DFT results

crystal	space group	system	method	remark	result
ordered In0.5Al0.5Sb	P-4m2	-	HSE06 hybrid DFT	-	κL along the highest-κL direction (BTE, HSE06, 300 K) 19.61 W/m-K
ScMo2O6	P21/c	-	r2SCAN meta-GGA	without scattering by electrons	phononic thermal conductivity κph parallel to the crystallographic a axis at room temperature from the BTE at the r2SCAN level 10.71 W/m-K; r2SCAN lattice thermal conductivity κL in the b direction at room temperature from the phonon Boltzmann equation 11.16 W/m-K; κL,c(300 K) from DFT (r2SCAN) + phonon BTE 12.50 W/m-K; r2SCAN-BTE orientationally averaged lattice thermal conductivity at room temperature in the isotopically pure limit 11.68 W/m-K; max. principal κL (300 K, BTE, r2SCAN) 12.84 W/m-K
B20 MnSi	P213	gap: HSE06, wavelength: 248, period: 100, width: 30, height: 150	r2SCAN, with independent particles	-	Re(ñ) of the film at 248 nm 3.03; film k at 248 nm 1.81
AgMg2AlTe4	I-42m	-	PBEsol, with HSE06's band energies	-	acoustic-mode share of the resistance to electron transport, to the nearest 5 percent 5 %; electron momentum relaxation time 65 fs; best-axis electron mobility from a full-matrix-element calculation 640 cm² V⁻¹ s⁻¹; magnitude of the thermoelectric power α for electron doping of 10¹⁸ cm⁻³ within that model 240 μV K⁻¹; electron density-of-states effective mass (HSE06) 0.17 m_e; μe ⊥ c (tetragonal, trigonal or hexagonal) 640 cm² V⁻¹ s⁻¹
NaZn2InTe4	I-42m	-	HSE06 hybrid DFT	-	volume per atom 33 Å³ per atom
NaCd2Bi2	P4/nmm	-	Meep, on r2SCAN+rVV10	-	polarization extinction ratio (PER) of the wire grid at 193 nm 4.9 dB; TM transmittance of the wire-grid polarizer at 193 nm 25 %
Sr3Mg7Ga4	Immm	(013) surface	r2SCAN meta-GGA	-	surface energy σ 0.8 J/m2
Lu2Sn2O7	Fd-3m	-	r2SCANh	-	formation energy per atom -2.8 eV atom⁻¹